First-principles data

- gas-phase ion-pair formation e⁻ + SnMe(NMe2) → SnMe⁻ + NMe2⁺ (rearranged) + e⁻: B2GP-PLYP-D3(BJ)//ωB97X-D3(BJ) (remark: not checked against measurements) reaction threshold energy from thermochemistry at 0 K 7.68 eV
- gas-phase dissociative ionization e⁻ + Hf(iPr)(NMe2)3 → Hf(iPr)(NMe2)2 + NMe2⁺ (rearranged) + 2 e⁻: B2GP-PLYP-D3(BJ)//ωB97X-D3(BJ) (remark: not checked against measurements) reaction threshold energy from thermochemistry at 0 K 10.10 eV
- gas-phase ion-pair formation e⁻ + Hf(NiPr2)(OMe)3 → Hf(OMe)3⁻ + NiPr2⁺ (rearranged) + e⁻: r²SCAN-D4//ωB97X-D3(BJ) (remark: not checked against measurements) reaction threshold energy from thermochemistry at 0 K 8.22 eV
- gas-phase dissociative electron attachment e⁻ + ZrPh(OMe)3 → ZrPh(OMe)2⁻ + OCH3: B2GP-PLYP-D3(BJ)//ωB97X-D3(BJ) (remark: not checked against measurements; a ground state's spin is unsure) reaction threshold energy from thermochemistry at 0 K 4.71 eV
- the gas-phase dissociative electron attachment e⁻ + Ta(NMe2)2 → Ta(NMe2) + NMe2⁻: CCSD(T)//ωB97X-D3(BJ) (remark: not checked against measurements) reaction threshold energy from thermochemistry at 0 K 3.51 eV
- gas-phase ion-pair formation e⁻ + Co(NMe2) → Co⁻ + NMe2⁺ (rearranged) + e⁻: PBE0-D3(BJ)//ωB97X-D3(BJ) (remark: not checked against measurements; a ground state's spin is unsure; an electronic state is unsure) reaction threshold energy from thermochemistry at 0 K 7.20 eV
- the gas-phase ion-pair formation e⁻ + WO2(NMe2)2 → WO2(NMe2)⁻ + NMe2⁺ (rearranged) + e⁻: ωB97M-V//ωB97X-D3(BJ) (remark: not checked against measurements) reaction threshold energy from thermochemistry at 0 K 7.74 eV
- gas-phase ion-pair formation e⁻ + PH(NEtMe)2 → P(NEtMe)2⁺ + H⁻ + e⁻: PBE0-D3(BJ)//ωB97X-D3(BJ) (remark: not checked against measurements) reaction threshold energy from thermochemistry at 0 K 7.91 eV
- gas-phase dissociative electron attachment e⁻ + MgCp(SiH3) → Mg(SiH3) + Cp⁻: r²SCAN-D4//ωB97X-D3(BJ) (remark: not checked against measurements) reaction threshold energy from thermochemistry at 0 K 1.81 eV
- loss of Cl⁻ from ZrCl3(NiPr2) on gas-phase electron attachment to leave neutral ZrCl2(NiPr2): ωB97M-V//ωB97X-D3(BJ) (remark: not checked against measurements) reaction threshold energy from thermochemistry at 0 K 1.52 eV
- inelastic electron scattering off gas-phase MoO2Cl2(tetrahydrofuran) yielding the ion pair MoO2Cl(tetrahydrofuran)⁺ + Cl⁻, thf: tetrahydrofuran: B2GP-PLYP-D3(BJ)//ωB97X-D3(BJ) (remark: not checked against measurements) reaction threshold energy from thermochemistry at 0 K 6.78 eV
- gas-phase dissociative ionization e⁻ + BMe3(NHMe2) → BMe3 + HNMe2⁺ + 2 e⁻: r²SCAN-D4//ωB97X-D3(BJ) (remark: not checked against measurements) reaction threshold energy from thermochemistry at 0 K 8.65 eV
- the gas-phase dissociative ionization e⁻ + SeMePh → SeMe + Ph⁺ + 2 e⁻: CCSD(T)//ωB97X-D3(BJ) (remark: not checked against measurements) reaction threshold energy from thermochemistry at 0 K 11.41 eV
- gas-phase dissociative ionization e⁻ + V(O)Et3 → V(O)Et2⁺ + C2H5 + 2 e⁻: PBE0-D3(BJ)//ωB97X-D3(BJ) (remark: not checked against measurements) reaction threshold energy from thermochemistry at 0 K 8.96 eV
- gas-phase dissociative electron attachment e⁻ + FeCpEt(CO)2 → FeCpEt(CO)⁻ (rearranged) + CO: PBE0-D3(BJ)//ωB97X-D3(BJ) (remark: not checked against measurements; the double hybrid and the other functionals disagree) reaction threshold energy from thermochemistry at 0 K 0.37 eV
- gas-phase dissociative ionization e⁻ + ScEt2(NH2) → ScEt(NH2) + C2H5⁺ + 2 e⁻: r²SCAN-D4//ωB97X-D3(BJ) (remark: not checked against measurements) reaction threshold energy from thermochemistry at 0 K 11.01 eV